DFT results

| crystal | space group | system | functional | remark | result |
|---|---|---|---|---|---|
| calcium iridium oxide Ca<sub>3</sub>IrO<sub>6</sub> | R-3 | at 300 K | r²SCAN | - | heat-carrier mean free path (median) 68 nm; thermal-conductivity-weighted median phonon group velocity 2.9 km/s; median lifetime of heat-carrying phonons 22 ps |
| BaNb2O6 | C2/m | at 600 K | r²SCAN | - | cubic-to-harmonic force ratio in percent at classical thermal displacements 21; four-phonon share of heat-carrying phonon scattering in per cent 19; coherence contribution to lattice thermal conductivity in percent 23 |
| cadmium zinc selenide CdZnSe<sub>2</sub> | I-42d | at 300 K | r2SCAN+rVV10 | - | cubic-to-harmonic force ratio in percent at classical thermal displacements 22; four-phonon share of heat-carrying phonon scattering in per cent 18; coherence contribution to lattice thermal conductivity in percent 2 |
| lithium hexahydroxyplatinate (Li<sub>2</sub>Pt(OH)<sub>6</sub>) | P-3 | p-type conduction | r2SCAN + spin-orbit coupling | The holes are so heavy that they may hop rather than move in bands, which the calculation assumes | Seebeck coefficient (1e+18 cm⁻³ doping, 900 K) 848 μV K⁻¹; Seebeck coefficient (1e+19 cm⁻³ doping, 900 K) 650 μV K⁻¹; Seebeck coefficient (1e+20 cm⁻³ doping, 900 K) 451 μV K⁻¹; Seebeck coefficient (1e+21 cm⁻³ doping, 900 K) 249 μV K⁻¹ |
| tin sesquiselenide (Sn<sub>2</sub>Se<sub>3</sub>) | P-3m1 | - | PBEsol + spin-orbit coupling | - | unscreened plasma frequency 3.4 eV; rms Fermi velocity 0.56 ×10⁶ m/s; electron–phonon coupling-weighted log-average phonon energy ħω_log 8.7 meV; α²F(ω)/ω-weighted RMS phonon energy 11 meV; electron-phonon coupling constant λ times mean square phonon energy 86 meV²; λ-weighted median phonon energy 8.5 meV |
| rubidium lanthanum yttrium sulfide Rb<sub>4</sub>La<sub>3</sub>YS<sub>8</sub> | R-3m | - | r2SCAN+rVV10 | - | single-axis rms displacement u<sub>rms</sub> (Rb, 0 K) 0.051 Å; single-axis rms displacement u<sub>rms</sub> (La, 0 K) 0.037 Å; single-axis rms displacement u<sub>rms</sub> (Y, 0 K) 0.041 Å; single-axis rms displacement u<sub>rms</sub> (S, 0 K) 0.054 Å |
| KPrSiSe<sub>4</sub> | P2<sub>1</sub> | - | r2SCAN+rVV10 and r2SCAN | signs depend on the cell's orientation | piezoelectric polarisation per unit strain, e<sub>34</sub> -0.04 C m⁻²; piezoelectric polarisation per unit strain, e<sub>36</sub> 0.04 C m⁻² |
| Ac2NiO4 | I4/mmm | - | r2SCAN+U | without LO-TO splitting | ω<sub>max</sub>(Γ) 617 cm-1 |